Simulation summary

Compound, System, Functional, Remark, Result
F-terminated amorphous SiO2 (4.1 F nm⁻²), "N atom (bonded to H, C and N) of intact adsorbed 1,2,4-triazole, 0.69 nm⁻² coverage", r2SCAN+rVV10, "one small patch, and a learned potential made the glass; the surface is metastable, as it has a lower form", N–H bond length 1.01 angstrom; N–C bond length 1.33 angstrom; r(N-N) 1.35 angstrom; height relative to the topmost heavy atom of the surface before adsorption 1.4 angstrom
amorphous Si3N4 surface bearing 4.3 F nm⁻² and 4.3 NH nm⁻², "surface N atom (bonded to H, N and Si; 2.6 Å below the adsorbate-free surface's top heavy atom) beside adsorbed atomic O, 0.86 nm⁻² coverage", r2SCAN+rVV10, "one small patch, and a learned potential made the glass; the surface is metastable, as it has a lower form; a bond of the surface opens", N–H bond length 1.01 angstrom; r(N-N) 1.45 angstrom; N–Si bond length 1.70 angstrom